Computed values

crystal & space group & method & remark & hole mass (harmonic mean over directions) [m_e] \\
\hline
RbKSe & Pnma & r2SCAN+D3(BJ)-ATM & - & 1.619 \\
Sr2In2Si2PN5 & P1 & DFT (LDA) & doubtful & 1.789 \\
LiScRhSb & F-43m & DFT (LDA) & - & 0.390 \\
Cs2Li4Br3Cl3 & I222 & HISS+SOC & doubtful & 2.022 \\